Simulation summary

The γ-line for a rigid shift of 1/2[1-10] on the (111) plane of Pt3Ti (Pm-3m) (cut between adjacent atomic planes with a spacing of 2.26 Å) was studied in r²SCAN, where its Burgers vector magnitude of the slip equals 2.773 angstrom.
The γ-line for a rigid shift of 1/6[11-2] on the (111) plane of Si (Fd-3m) (glide set, hole-doped to 10×10²⁰ h⁺/cm³) was studied in r²SCAN, where its Burgers vector magnitude of the slip equals 2.223 angstrom.
The γ-line for a rigid shift of 1/3[2-1-10] on the (0001) plane of BN (P6_3mc) (shuffle set) was studied in r²SCAN, where its Burgers vector magnitude of the slip equals 2.544 angstrom.
Within r²SCAN, slip by 1/3[1-100] on (0001) in ZnO (P63mc) (in the glide set, under 2% compressive biaxial strain in the plane) is found to have a Burgers vector magnitude of the slip of 1.831 angstrom.
The γ-line for a rigid shift of 1/2[1-10] on the (111) plane of CaF2 (Fm-3m) (narrowly spaced planes, interplanar spacing 0.79 Å) was studied in r²SCAN, where its Burgers vector magnitude of the slip equals 3.846 angstrom.
Slip along [100] on the (001) plane of AuAl2 (Fm-3m) (cut between adjacent atomic planes with a spacing of 1.50 Å) was studied in r²SCAN, where its Burgers vector magnitude of the slip equals 6.012 angstrom.
Within r²SCAN, slip along [100] on the (001) plane of CoSi2 (Fm-3m) (cut at d = 1.29 Å, normal strain ε⊥ = −3% (tension positive), with the work term of the constant normal stress included) is found to have a Burgers vector magnitude of the slip of 5.316 angstrom.
The γ-line for a rigid shift of 1/2[1-11] on the (110) plane of CoAl (Pm-3m) (3% out-of-plane compression, with work against the resulting constant stress counted in the energy) was studied in r²SCAN, where its Burgers vector magnitude of the slip equals 2.445 angstrom.